Computed values

compound & symmetry & system & functional & remark & electron affinity χ [eV] \\
\hline
rhombohedral rubidium potassium hydride (Rb$_{4}$KH$_{5}$) & R-3m & (11-20) surface, 4.1 Å film & r2SCAN & - & 0.6 \\
orthorhombic In$_{3}$N$_{2}$P(100) slab & Imm2 & 3.7 Å film & r2SCAN & - & 3.8 \\
monoclinic scandium iridium oxide (ScIrO$_{4}$) & P2$_{1}$/c & (001) surface, 10.6 Å film & HISS+SOC & doubtful & 6.0 \\
trigonal scandium(III) selenide & P-3m1 & freestanding sheet, 3 layers & HSE06+D3 & - & 4.7 \\
monoclinic potassium sodium zinc oxide (KNaZnO$_{2}$) & C2/c & (110) surface, 9.7 Å film & HSE06 & - & 1.0 \\
hexagonal gold rhodium oxide (AuRhO$_{2}$) & P6$_{3}$/mmc & (10-10) surface, 5.3 Å film & r2SCAN+D3(BJ) & - & 4.9 \\
orthorhombic CdHg$_{2}$SeTe$_{2}$(010) slab & Cmc2$_{1}$ & 3.9 Å film & PBEsol & - & 4.0 \\
orthorhombic strontium indium arsenide (Sr$_{2}$InAs$_{2}$) & Cmc2$_{1}$ & (100) surface, 8.6 Å film & optB88-vdW & - & 3.1 \\
monoclinic Bi$_{2}$Sb$_{4}$Se$_{3}$Te$_{6}$ & Cm & freestanding sheet, 1 layer & HSE12s & doubtful & 4.4 \\
monoclinic Ba$_{2}$CN$_{2}$I$_{2}$(010) slab & C2/m & 7.1 Å film & r2SCAN+SOC & - & 1.4 \\
orthorhombic Ba$_{4}$P$_{2}$O(110) slab & Cmce & 6.5 Å film & vdW-DF-C09 & - & 0.5 \\
monoclinic Pb$_{4}$S$_{2}$SeTe(100) slab & C2/m & 21.1 Å film & PBEsol & - & 4.6 \\
rhombohedral magnesium silver chloride (MgAgCl$_{3}$) & R-3 & (11-20) surface, 13.0 Å film & PBEsol & - & 4.1 \\
BaTiNiAs2 & - & (100) film, about 12 Å thick, with Hf for the outermost Ti & HSE06 & doubtful & 3.5 \\
monoclinic Hf$_{2}$ZrS$_{4}$Te$_{2}$ & C2/m & freestanding sheet, 1 layer & r2SCAN+D3(BJ) & - & 4.9 \\
monoclinic Zr$_{2}$N$_{2}$O(100) slab & C2/m & 9.5 Å film & HSE06 & - & 2.3 \\